Simulation summary

compound & space group & system & theory & work function [eV] \\
\hline
TaRu3B & Pm-3m & (110) surface & DFT-r2SCAN & 4.3 \\
Ti$_2$SiC MAX phase & - & (10$\bar{1}$2) face & DFT-r2SCAN & 3.3 \\
cubic InNb$_3$ & #223 & (221) face & DFT-r2SCAN & 3.9 \\
Ti2Fe2GaC3 & P63/mmc & (10-10) surface, no spin & DFT-PBEsol & 4.2 \\
CrS & P63/mmc & (010) surface & DFT-r2SCAN & 5.1 \\
Mn2TiSi & Fm-3m & (110) surface & DFT-r2SCAN & 4.5 \\
orthorhombic Cr$_2$GeN & #63 & (023) face & DFT-r2SCAN & 4.5 \\
tetragonal Co$_4$Mn$_2$SiAs & #141 & (110) face & DFT-r2SCAN & 4.5 \\
orthorhombic Co$_3$CaO$_6$ & #63 & (312) face & DFT-r2SCAN & 5.5 \\
orthorhombic FeMnCeB$_6$ & #55 & (041) face & DFT-r2SCAN & 3.7 \\
orthorhombic RhCoAs & #62 & (102) face & DFT-PBEsol & 4.7 \\
FeRhAl2 & P4/mmm & (102) surface & DFT-r2SCAN & 4.7 \\